DFT results

crystal	symmetry	case	functional	remark	result	lab value
LuAlO3	R3c	-	DFT (PBE)	-	mass density 8.049 g/cm^3; mean NN distance 1.949 Å; length of lattice vector a 5.235 Å; lattice constant c 13.04 Å; min. NN distance for Al 1.890 Å	LuAlO3 (perovskite, Pnma): density 8.34 g/cm³ (single crystal)
ordered PbS0.5Se0.5	R-3m	-1.5% uniaxial strain along [1-100]	DFT (PBE)	-	length of lattice vector a 4.277 Å; lattice constant c 21.30 Å; mass density 7.688 g/cm^3; mean NN distance 3.022 Å; smallest first-neighbour distance of lead 3.001 Å; distance from Pb to its farthest first-shell neighbor 3.093 Å	-
Fe3CoB4	Pm	-	PW91	-	calculated E_gap 0.00 eV	-
rhombohedral GeTe	-	+2.4% uniaxial strain along [0001], other dimensions held	HSE06@PBE	doubtful: the step to a band edge, which was taken from another method's bands, may not hold here	calculated minimum vertical band gap 0.919 eV	-
Pb4Te2SeS	Cm	-	PET-OMAD-S (machine-learned potential)	-	E_form -0.27 eV per atom	-
MgSnN2	R3m	-	BLYP	-	atomic volume 15.4 Å3/atom	-
VMoN2	P-6m2	+1% uniaxial strain along [11-20]	DFT (PBE)	-	density of states N(E) averaged over approximately EF ± 0.2 eV 0.498 states/eV per atom; average Fermi velocity 4.036 10⁵ m/s; strain energy 1.507 meV atom⁻¹; axial stress under uniaxial loading (tensile positive) 5.416 GPa	-
ZrSnSe2Te2	-	free-standing 2D crystal	r2SCAN meta-GGA	doubtful	density of states N(E) averaged over approximately EF ± 0.2 eV 0.233 states/eV per atom	-